First-principles data

Within r2SCAN+rVV10, a free-standing (001) film of 3 cation layers cut from polar orthorhombic (Pca21) Hf0.5Zr0.5O2 (polar axis c, Hf and Zr in alternate planes, with 1 × (F⁻ added on the positive face and O replaced by F on the negative face) per 26 Å² cell) (remark: not checked against measurements) is found to have an interlayer spacing between cation layers 1 and 2 (numbered from the positively polarized surface) of 2.408 Å and an interlayer spacing between cation layers 2 and 3 (numbered from the positively polarized surface) of 2.481 Å.
Within r2SCAN+rVV10, an unsupported 4-cation-layer HfO₂ (100) slab cleaved from the tetragonal P42/nmc phase (orientation given in the axes of a 3.6 × 3.6 × 5.2 Å cell, both faces clean) (remark: not checked against measurements; the film left that phase as it relaxed, and what it became depends on the search) is found to have a cation interlayer distance d_1,2, counted from the surface and averaged over the two sides of the slab of 1.113 Å and a cation interlayer distance d_2,3, counted from the surface and averaged over the two sides of the slab of 2.599 Å.
an isolated slab with 8 metal-atom layers built from bulk P21/c ZrO₂ in the (011) orientation (clean surface, 1×2 supercell) was studied in r2SCAN+rVV10 (remark: not checked against measurements), where its cation interlayer distance d_1,2, counted from the surface and averaged over the two sides of the slab equals 1.287 Å, its cation interlayer distance d_2,3, counted from the surface and averaged over the two sides of the slab equals 2.274 Å, its cation interlayer distance d_3,4, counted from the surface and averaged over the two sides of the slab equals 1.498 Å and its cation interlayer distance d_4,5, counted from the surface and averaged over the two sides of the slab equals 2.185 Å.